| compound | system | functional | remark | defect charge q stable over the whole Si<sub>0.5</sub>Ge<sub>0.5</sub> bandgap [e] |
|---|---|---|---|---|
| V_O defect in the vicinity of the interface between HfO<sub>2</sub>/SiO<sub>2</sub> and Si<sub>0.5</sub>Ge<sub>0.5</sub>(001) coherently strained to Si | 0.1 Å into the amorphous SiO2 from interface 1, the upper (001) face of Si0.5Ge0.5 against SiO2, at a site bonded to 2 Si | r²SCAN | one site in one model; shallow levels aren't counted | 0.00 |
| Ge dangling bond (backed by two Si and one Ge) with added H near the interface of SiO2 on relaxed Si0.5Ge0.5(001) | 0.5 Å from interface 2 on the Si<sub>0.5</sub>Ge<sub>0.5</sub> side | HSE06 | one site in one model; shallow levels aren't counted; a lower structure may be missing | 0.00 |